Calculated properties

## amorphous GaZnO_x (Ga/Zn = 1/2), Zn atom (with a share of the trapped electrons; neighbours O at 1.94, 2.04 and 2.19 Å; nearest metal Ga at 2.47 Å; 3.65 Å from the defect) at interstitial H (charge -1; as a hydroxyl; nearest metals Zn at 2.5 Å, Ga at 2.5 Å, Zn at 2.6 Å, Zn at 2.7 Å and Zn at 3.0 Å)
r²SCAN ΔSCF results
remark: not checked against measurements; a learned potential made the glass; metals trap two of the electrons, and in HSE06 such forms are almost never as stable as charge +1; includes a lasting rearrangement of the glass; without the cell's charged background, about 0.2 eV higher per unit of positive charge
core-level Zn 2p binding-energy shift (relative to its element's mean in the defect-free film): -0.18 eV

## amorphous Ga-Zn oxide (Ga:Zn = 1:5), Zn atom (with a share of the trapped electrons; neighbours O at 1.95, 1.97 and 2.06 Å; nearest metal Zn at 2.52 Å; 4.14 Å from the defect) at interstitial H (charge -1; as a hydroxyl; nearest metals Zn at 2.3 Å, Zn at 2.4 Å, Zn at 2.6 Å, Ga at 2.6 Å and Zn at 2.6 Å)
r²SCAN ΔSCF results
remark: not checked against measurements; a learned potential made the glass; metals trap two of the electrons, and in HSE06 such forms are almost never as stable as charge +1; includes a lasting rearrangement of the glass; without the cell's charged background, about 0.2 eV higher per unit of positive charge
core-level Zn 2p binding-energy shift (relative to its element's mean in the defect-free film): 0.16 eV

## amorphous InZnO_x (In/Zn = 1/5), Zn atom (neighbours O at 1.89, 1.90 and 1.91 Å; nearest metal Zn at 2.85 Å; 3.72 Å from the defect) at an O vacancy (charge +2; the missing O was bonded to 1 In and 3 Zn; nearest metals Zn at 1.7 Å, Zn at 1.9 Å, Zn at 2.5 Å, In at 2.7 Å and Zn at 3.3 Å)
HSE06 ΔSCF on r²SCAN geometries results
remark: not checked against measurements; a learned potential made the glass; includes a lasting rearrangement of the glass; without the cell's charged background, about 0.2 eV higher per unit of positive charge
core-level Zn 2p binding-energy shift (relative to its element's mean in the defect-free film): 0.94 eV

## amorphous In-Ga-Zn oxide (In:Ga:Zn = 1:3:2), metal with a share of the trapped electrons at an O vacancy (charge 0)
r²SCAN ΔSCF results
remark: not checked against measurements; a learned potential made the glass; some sites include a lasting rearrangement of the glass
core-level Zn 2p binding-energy shift (relative to its element's mean in the defect-free film, mean over 7 sites where that is Zn): -0.01 eV
core-level Zn 2p binding-energy shift (relative to its element's mean in the defect-free film, lowest of 7 sites where that is Zn): -0.31 eV
core-level Zn 2p binding-energy shift (relative to its element's mean in the defect-free film, highest of 7 sites where that is Zn): 0.26 eV
scatter (1σ) of the core-level Zn 2p binding-energy shift (over 7 sites where that is Zn): 0.20 eV

## amorphous In-Zn oxide (In:Zn = 1:2), Zn atom (with a share of the trapped electrons; neighbours O at 1.95, 2.01 and 2.05 Å; nearest metal In at 2.56 Å; 4.64 Å from the defect) at interstitial H (charge -1; as a hydroxyl; nearest metals Zn at 2.5 Å, Zn at 2.7 Å, In at 2.8 Å, Zn at 2.8 Å and In at 3.1 Å)
LAK ΔSCF on r²SCAN geometries results
remark: not checked against measurements; a learned potential made the glass; it may ionize in a larger cell; metals trap two of the electrons, and in HSE06 such forms are almost never as stable as charge +1; includes a lasting rearrangement of the glass; without the cell's charged background, about 0.2 eV higher per unit of positive charge
core-level Zn 2p binding-energy shift (relative to its element's mean in the defect-free film): 0.05 eV

## amorphous Ga-Zn oxide (Ga:Zn = 1:1), Zn atom (with a share of the trapped electrons; neighbours O at 1.95 and 2.10 Å; nearest metal Zn at 2.48 Å; 1.43 Å from the defect) at an O vacancy (charge 0; the missing O was bonded to 1 Ga and 3 Zn; nearest metals Zn at 1.4 Å, Zn at 1.8 Å, Zn at 2.1 Å, Ga at 2.2 Å and Ga at 3.5 Å)
HSE06 ΔSCF on r²SCAN geometries results
remark: not checked against measurements; a learned potential made the glass
core-level Zn 2p binding-energy shift (relative to its element's mean in the defect-free film): -0.01 eV